YYbO$_4$ in Cm / DFT (PBEsol) / average of the 7 shortest interatomic distances from the Yb site: 2.270 angstrom